Calculated properties

- Ir [No. 225], (111) cleavage through a layer of substitutional Ru on Ir sites, Ru areal density 3.91 nm⁻², i.e. 1 per 4 in-plane primitive cells, uncharged cell, interlayer spacing 2.22 Å at the cut: r2SCAN+rVV10 on r2SCAN geometries (remark: not checked against measurements; may be of another magnetic state) change in the rigid work of separation per Ru atom (from the pure crystal's) 0.31 eV, peak traction (in rigid separation, estimated at r2SCAN's peak opening) 46.2 GPa, relative change in the peak traction (from the pure crystal's, estimated at r2SCAN's peak opening) 2.5 %